First-principles data

Cu2 I4 Zn1(101) in I-42m, tetragonal (film thickness 15.9 Å) was studied in r2SCAN+D3(BJ)-ATM, where its γ_surf equals 0.21 J/m2.
Within PET-OMAD-S (machine-learned potential), C4 Nb1 Si1 Ti2(11-20) in P3m1, trigonal (film thickness 8.1 Å) is found to have a γ_surf of 1.94 J/m2.